First-principles data

According to GGA-PBEsol, the (11-20) surface of Si2GeSn [P3m1] (4.1 Å film, hydrogen-capped) has an electron affinity of 3.0 eV.
At the LDA level, a (100)-oriented surface of IrCoSi2 [P2_1] (9.2 Å thick film) shows a work function of 4.9 eV.
According to GGA-PBE, a neutral Pt vacancy (site 3 of 3) in Pt3NiSi4 [Pm] (32-atom cell) has a density of states within about 0.4 eV of the Fermi level of 0.274 states/eV per atom.
At the GGA-PBE level, a (100)-oriented surface of In2GaAs3 [Imm2] (6.3 Å thick film) shows an ionization potential of 4.9 eV.
At the r2SCAN+D3(BJ) level, a sheet of tolbachite (CuCl2) [C2/m] (3 layers) shows a mean distance to the nearest neighbour of 2.277 Å, a height between the outermost atoms of 14.23 Å and a mean spacing of the layers of 5.753 Å.
In experiments on Ba0.5Sr0.5TiO3 (alloy, Pm-3m), the optical gap is 3.2 eV (film, spin-coated at 8000 rpm on Si, annealed at 850 C, Tauc plot from reflectance). At the HSE level, BaSrTi2O6 [Pm] shows a calculated widest gap near the Fermi level of 3.361 eV and a calculated gap between filled and empty levels of 3.361 eV.
According to WC+SOC, a neutral Va_{W} center (next to 8 Al and 2 Pt) in W2PtCuAl8 [P4/mmm] (24-atom supercell) has a density of states within about 0.4 eV of the Fermi level of 0.362 states/eV per atom.
At the PET-OMat-S (machine-learned potential) level, a Br_{Te} center (site 2 of 2) in Cd5S2SeTe2 [Cm] (substitution level 1/6) shows a substitution energy of -0.4 eV.
According to GGA-PBEsol, the (11-20) surface of SnSiC2 [P63mc] (8.4 Å film) has an electron affinity of 4.4 eV.
According to GGA-PBEsol, the (001) surface of TiGeSi [C2/c] (6.5 Å film) has a work function of 4.0 eV.
According to optB88-vdW, TaW3Mo2 [Cm] has a density of states within about 0.4 eV of the Fermi level of 0.460 states/eV per atom.
According to GGA-PBE, a (11-20) film of MgZn4S5 (about 8 Å thick (on the ordered crystal's own axes)) has an electron affinity of 3.5 eV.
According to PBE+D3(BJ), a sheet of WMo2S6 [Cm] (1 layer) has a cleavage energy of 0.5 J/m2.
At the LDA level, a sheet of SnPb3S2Se2 shows a calculated band gap of 1.2 eV.
At the LDA level, a (11-20)-oriented surface of Na3LiS4 [P-6m2] (8.6 Å thick film) shows an ionization potential of 4.2 eV.
According to GGA-PBE, a Ge_{Al} center (4-fold site) in theta-Al2O3 (25% Ge doping) has a lattice constant a of 12.23 Å, a lattice constant b of 2.937 Å, a lattice constant c of 5.974 Å, a mean distance from the doped site to its 4 nearest neighbours of 1.919 Å and a change in volume per atom of 6.677 %.
According to revPBE+D3(BJ), Al5InAs5P [Cm] (remark: doubtful: it includes the strain energy of another functional's geometry) has an energy of mixing from Al5InP6 and Al5InAs6 in the Cm structure of -0.121 meV/atom.
At the PET-OMat-S (machine-learned potential) level, Mo3CrN4 [P-6m2] shows a bulk modulus of 321 GPa.
According to GGA-PBEsol, the (0001) surface of A-type Lu2O3 [P-3m1] (11.4 Å film) has a surface energy of 0.9 J/m2.
At the LDA level, a (001)-oriented surface of BaSi [Cmcm] (22.5 Å thick film) shows a density of states at the Fermi level of 0.321 states/eV per atom.
According to PBE+D3(BJ), a Cl_{Se} center (next to 6 Sb) in BiSb3Se3Te3 [Cm] (substitution level 1/9) has a substitution energy of -0.2 eV.
Experimentally, bulk YN (Fm-3m) has a band gap of 1.5 eV. At the HSE06@PBE level, a (001)-oriented surface of B1 YN (7.3 Å thick film) shows a calculated band gap of 1.4 eV.
In the lab, GaAs (zinc blende, F-43m) shows an ionisation energy of 5.5 eV (single crystal, (110) face, cleaved in UHV). According to r²SCAN, a (110)-oriented surface of SC16 GaAs (4.9 Å thick film) (remark: doubtful: the cells may differ in a second way, such as a distortion that only some of them made, so their differences needn't come from the stated change) has an ionization potential of 5.2 eV.
In the lab, SrC2 (I4/mmm) shows a formation enthalpy of -84.5 kJ/mol (tetragonal, 298 K). According to r2SCAN+D3(BJ), tetragonal SrC2 [I4/mmm] has a formation energy of -0.2 eV/atom.
At the r²SCAN level, a neutral Va_{Al} center in Ga3AlN2P2 [Cm] (32-atom supercell) shows a calculated widest gap near the Fermi level of 0.347 eV and a calculated gap between filled and empty levels of 0.258 eV.
According to r²SCAN, Ga2AlAs3 [Cmc2_1] has a volume of 23 Å³/atom.
According to GFN1-xTB (tight binding), HfGeSi4N8 [P1] (remark: doubtful) has a hole mass (harmonic mean over directions) of 3.338 m_e.
At the PBE+D3(BJ) level, TaSnS4 [P2/m] shows a lattice constant a of 5.631 Å, a lattice constant b of 3.510 Å, a lattice constant c of 6.462 Å, a density of 5.564 g/cm³, a mean distance to the nearest neighbour of 2.488 Å and a β of the conventional cell of 90.97 °.
According to LDA, the (100) surface of Al2PAs [P-4m2] (13.9 Å film) (remark: doubtful: it includes the strain energy of another functional's geometry) has a surface energy of 1.0 J/m2.
At the GGA-PBE level, a 2D form of MoSe2 shows a lattice constant a of 3.319 Å and a height between the outermost atoms of 3.338 Å.
According to GGA-PBEsol, the (001) surface of rock-salt SnSe [Fm-3m] (6.0 Å film) (remark: doubtful: it includes the strain energy of another functional's geometry) has a surface energy of 0.2 J/m2.
According to GGA-PBEsol, Ti2VC3 [Immm] has a volume of 9 Å³/atom.